DFT results

Crystal & Space group & Theory & Result \\
\hline
Ca4MgPdSi2 & I4/mcm & r2SCAN meta-GGA & crystallographic density Dx 3.06 g/cm3; energy above the lowest-energy combination of other phases 47 meV per atom; cohesive energy 3.48 eV/atom; D(EF) 0.18 per eV per atom \\
Bi1 Ga1 O3 & No. 161 & r²SCAN, harmonic & lowest zone-centre optical mode frequency calculated with r2SCAN (negative if imaginary) 81 cm-1; highest Γ-point phonon frequency without LO-TO splitting (r2SCAN) 690 cm-1; DFT (r2SCAN) frequency of the lowest-lying period-doubling lattice mode (imaginary taken as negative) 53 cm-1; largest imaginary phonon frequency (r2SCAN, given as negative, 0 if none) 0 cm-1; maximum phonon frequency (r2SCAN) 690 cm-1; mean phonon wavenumber at the r²SCAN level 306 cm-1 \\